HISS predicts that Ir on Hf's site in monoclinic HfO2 [P21/c] (net spin 0 μB at charge -5 and 1 μB at charge -6, in a metastable form at charge -5) (remark: the same atoms are lower as another defect; an unsure charge correction; such values missed their lab check) has an energy released on relaxing charge state -5 from the equilibrium geometry of charge state -6 to its own of 1.48 eV, a mean number of phonons emitted (Huang–Rhys factor) on relaxing in charge state -5 from the charge -6 geometry of 50, an energy of the effective phonon mode at charge -5, 1D configuration coordinate for the -5/-6 transition of 26 meV and an energy of the effective phonon mode at charge -6, 1D configuration coordinate for the -5/-6 transition of 21 meV.
r2SCAN gives the carbon-arsenic pair (C_Si–As_Si) in c-Si (spin-polarized, total moment 0 μB at charge state +1 and 1 μB at charge state 0) (remark: the pair isn't bound at some charges; from an extrapolated curve; such values missed their lab check) an energy released on relaxing charge state 0 from the equilibrium geometry of charge state +1 to its own of 0.44 eV and a mean number of phonons emitted (Huang–Rhys factor) on relaxing in charge state 0 from the charge +1 geometry of 22.
HSE06 predicts that a bismuth-for-silicon substitution (Bi_Si) in beta-Si3N4 [P6_3/m] (spin-polarized, total moment 0 μB at charge state -1 and 1 μB at charge state -2) (remark: it has rearranged away from the named sites; such values missed their lab check) has an energy released on relaxing charge state -1 from the equilibrium geometry of charge state -2 to its own of 1.03 eV, a mean number of phonons emitted (Huang–Rhys factor) on relaxing in charge state -1 from the charge -2 geometry of 28, an energy of the effective phonon mode at charge -1, 1D configuration coordinate for the -1/-2 transition of 31 meV, an energy released on relaxing charge state -2 from the equilibrium geometry of charge state -1 to its own of 0.99 eV, a mean number of phonons emitted (Huang–Rhys factor) on relaxing in charge state -2 from the charge -1 geometry of 32 and an energy of the effective phonon mode at charge -2, 1D configuration coordinate for the -1/-2 transition of 26 meV.
DD-r2SCAN gives an interstitial iridium atom (Ir_i) in α-quartz SiO2 (total magnetic moment 0 μB for q = +3 and 1 μB for q = +2, metastable configuration at q = +2) (remark: a lower electronic state was found; an unsure charge correction; such values missed their lab check) an energy released on relaxing charge state +3 from the equilibrium geometry of charge state +2 to its own of 1.79 eV, a mean number of phonons emitted (Huang–Rhys factor) on relaxing in charge state +3 from the charge +2 geometry of 78, an energy of the effective phonon mode at charge +3, 1D configuration coordinate for the +3/+2 transition of 19 meV, an energy released on relaxing charge state +2 from the equilibrium geometry of charge state +3 to its own of 1.85 eV, a mean number of phonons emitted (Huang–Rhys factor) on relaxing in charge state +2 from the charge +3 geometry of 100 and an energy of the effective phonon mode at charge +2, 1D configuration coordinate for the +3/+2 transition of 16 meV.
HISS gives a zirconium-for-aluminum substitution (Zr_Al) in 2H-AlN (spin-polarized, total moment 0 μB at charge state +1 and 1 μB at charge state 0) (remark: such values missed their lab check) an energy released on relaxing charge state +1 from the equilibrium geometry of charge state 0 to its own of 0.88 eV, a mean number of phonons emitted (Huang–Rhys factor) on relaxing in charge state +1 from the charge 0 geometry of 17, an energy of the effective phonon mode at charge +1, 1D configuration coordinate for the +1/0 transition of 46 meV, an energy released on relaxing charge state 0 from the equilibrium geometry of charge state +1 to its own of 0.85 eV, a mean number of phonons emitted (Huang–Rhys factor) on relaxing in charge state 0 from the charge +1 geometry of 17 and an energy of the effective phonon mode at charge 0, 1D configuration coordinate for the +1/0 transition of 43 meV.
DD-r2SCAN predicts that interstitial Fe in zinc-blende SiGe [F-43m] (an ordered alloy, net spin 3 μB at charge +1 and 2 μB at charge 0) (remark: such values missed their lab check) has an energy released on relaxing charge state +1 from the equilibrium geometry of charge state 0 to its own of 0.11 eV, a mean number of phonons emitted (Huang–Rhys factor) on relaxing in charge state +1 from the charge 0 geometry of 5.8, an energy of the effective phonon mode at charge +1, 1D configuration coordinate for the +1/0 transition of 20 meV, an energy released on relaxing charge state 0 from the equilibrium geometry of charge state +1 to its own of 0.12 eV, a mean number of phonons emitted (Huang–Rhys factor) on relaxing in charge state 0 from the charge +1 geometry of 5.7 and an energy of the effective phonon mode at charge 0, 1D configuration coordinate for the +1/0 transition of 20 meV.
DD-r2SCAN predicts that a rhodium-for-gallium substitution (Rh_Ga) in hexagonal GaN (spin-polarized, total moment 0 μB at charge state +2 and 1 μB at charge state +1) (remark: such values missed their lab check) has an energy released on relaxing charge state +2 from the equilibrium geometry of charge state +1 to its own of 0.60 eV, a mean number of phonons emitted (Huang–Rhys factor) on relaxing in charge state +2 from the charge +1 geometry of 13, an energy of the effective phonon mode at charge +2, 1D configuration coordinate for the +2/+1 transition of 41 meV, an energy released on relaxing charge state +1 from the equilibrium geometry of charge state +2 to its own of 0.65 eV, a mean number of phonons emitted (Huang–Rhys factor) on relaxing in charge state +1 from the charge +2 geometry of 14 and an energy of the effective phonon mode at charge +1, 1D configuration coordinate for the +2/+1 transition of 42 meV.
r2SCAN predicts that Sn on Ga's site next to a vacancy of O in InGaZnO4 [P2/m] (with its cations ordered, on the O site with 1 Ga + 3 In neighbours at a mean 2.15 Å, net spin 0 μB at charge +3 and 1 μB at charge +2, in a metastable form at charge +2) (remark: one charge is never the lowest (negative U); the pair isn't bound at some charges; from an extrapolated curve; such values missed their lab check) has an energy released on relaxing charge state +2 from the equilibrium geometry of charge state +3 to its own of 1.12 eV.
r2SCAN gives an interstitial boron atom (B_i) in 4H-SiC (spin-polarized, total moment 1 μB at charge state 0 and 0 μB at charge state -1) (remark: one charge is never the lowest (negative U); such values missed their lab check) an energy released on relaxing charge state 0 from the equilibrium geometry of charge state -1 to its own of 0.66 eV, a mean number of phonons emitted (Huang–Rhys factor) on relaxing in charge state 0 from the charge -1 geometry of 18, an energy of the effective phonon mode at charge 0, 1D configuration coordinate for the 0/-1 transition of 34 meV, an energy released on relaxing charge state -1 from the equilibrium geometry of charge state 0 to its own of 0.85 eV, a mean number of phonons emitted (Huang–Rhys factor) on relaxing in charge state -1 from the charge 0 geometry of 13 and an energy of the effective phonon mode at charge -1, 1D configuration coordinate for the 0/-1 transition of 64 meV.
DD-r2SCAN predicts that an osmium-for-zirconium substitution (Os_Zr) in m-ZrO2 (spin-polarized, total moment 3 μB at charge state +1 and 2 μB at charge state 0) (remark: such values missed their lab check) has an energy released on relaxing charge state +1 from the equilibrium geometry of charge state 0 to its own of 0.87 eV, a mean number of phonons emitted (Huang–Rhys factor) on relaxing in charge state +1 from the charge 0 geometry of 15, an energy of the effective phonon mode at charge +1, 1D configuration coordinate for the +1/0 transition of 51 meV, an energy released on relaxing charge state 0 from the equilibrium geometry of charge state +1 to its own of 0.87 eV, a mean number of phonons emitted (Huang–Rhys factor) on relaxing in charge state 0 from the charge +1 geometry of 15 and an energy of the effective phonon mode at charge 0, 1D configuration coordinate for the +1/0 transition of 51 meV.
HSE06 predicts that an interstitial iridium atom (Ir_i) in alpha-Al2O3 [R-3c] (total magnetic moment 1 μB for q = 0 and 0 μB for q = -1, metastable configuration at q = 0) (remark: one charge is never the lowest (negative U); such values missed their lab check) has an energy released on relaxing charge state 0 from the equilibrium geometry of charge state -1 to its own of 1.76 eV, a mean number of phonons emitted (Huang–Rhys factor) on relaxing in charge state 0 from the charge -1 geometry of 62, an energy of the effective phonon mode at charge 0, 1D configuration coordinate for the 0/-1 transition of 23 meV, an energy released on relaxing charge state -1 from the equilibrium geometry of charge state 0 to its own of 1.53 eV, a mean number of phonons emitted (Huang–Rhys factor) on relaxing in charge state -1 from the charge 0 geometry of 52 and an energy of the effective phonon mode at charge -1, 1D configuration coordinate for the 0/-1 transition of 23 meV.